Crystal & Symmetry & Method & Result \\
\hline
La2Fe2Ge2C & C2/m & r2SCAN meta-GGA & DOS at E$_{F}$ 0.13 per eV per atom \\
Ba$_{3}$SrCo$_{4}$O$_{12}$ & Pmm2 & r²SCAN+U shifted to the HSE06 gap & E$_{onset}$ (direct absorption, α = 1/μm) 2.94 eV; computed absorption onset energy minus bandgap 0.14 eV; E$_{onset}$ (direct absorption, α = 10/μm) 3.13 eV; direct absorption coefficient at 589 nm 0.00 per μm; theoretical maximum power conversion efficiency of a 0.5 μm thick solar cell from direct absorption 5.2 % \\